When MgMnTi₃O₈ (space group R3m) is calculated with r²SCAN+U, the largest local moment is 3.97 Bohr magnetons, the net magnetization is 0.00 T and the energy change from FM to the most stable non-FM ordering is -3 meV per magnetic atom.
When FeAl₃N₄ (space group P4̄3m) is calculated with r2SCAN, the largest local moment is 3.55 Bohr magnetons, the net magnetization is 0.00 T and the energy change from FM to the most stable non-FM ordering is -61 meV per magnetic atom.
When DyFe₂Co₉ (space group P4/mbm) is calculated with r2SCAN (remark: 4f moments left out), the largest local moment is 3.13 Bohr magnetons, the net magnetization is 1.64 T, the unsigned degree of spin polarisation at E_F is 68 % and the energy change from FM to the most stable non-FM ordering is 114 meV per magnetic atom.
When Sc₆Fe₁₆Ga₇Sb (space group I4/mmm) is calculated with r2SCAN, the largest local moment is 2.76 Bohr magnetons, the net magnetization is 0.00 T, the unsigned degree of spin polarisation at E_F is 0.00 % and the energy change from FM to the most stable non-FM ordering is -16 meV per magnetic atom.
We ran r2SCAN on Sc₂Zr (space group Cmcm) (remark: the magnetic order is undecided) and found that its largest local moment is 0.26 Bohr magnetons, its net magnetization is 0.10 T, its unsigned degree of spin polarisation at E_F is 31 % and its energy change from FM to the most stable non-FM ordering is 0.0 meV per magnetic atom.
When Na₄Fe₃Ge₃O₁₂(O₃) (space group P4̄) is calculated with r²SCAN+U, the largest local moment is 3.82 Bohr magnetons, the net magnetization is 0.03 T and the energy change from FM to the most stable non-FM ordering is -7 meV per magnetic atom.
When Ti₄V₅MnFe₁₄Si₈ (space group F4̄3m) is calculated with r2SCAN (remark: the magnetic order is undecided), the largest local moment is 1.65 Bohr magnetons, the net magnetization is 0.07 T, the unsigned degree of spin polarisation at E_F is 24 % and the energy change from FM to the most stable non-FM ordering is -8 meV per magnetic atom.
When Mn₂CuBi₂ (space group P6̄m2) is calculated with r2SCAN, the largest local moment is 4.14 Bohr magnetons, the net magnetization is 0.88 T, the unsigned degree of spin polarisation at E_F is 5 % and the energy change from FM to the most stable non-FM ordering is 99 meV per magnetic atom.
We ran r2SCAN on CaTc₂Ge₂ (space group I4/mmm) and found that its largest local moment is 0.96 Bohr magnetons, its net magnetization is 0.00 T, its unsigned degree of spin polarisation at E_F is 0.00 % and its energy change from FM to the most stable non-FM ordering is -7 meV per magnetic atom.
When FeCo6Ni (space group Fm-3m) is calculated with r2SCAN, the largest local moment is 2.90 Bohr magnetons, the net magnetization is 1.95 T, the unsigned degree of spin polarisation at E_F is 60 % and the energy change from FM to the most stable non-FM ordering is 135 meV per magnetic atom.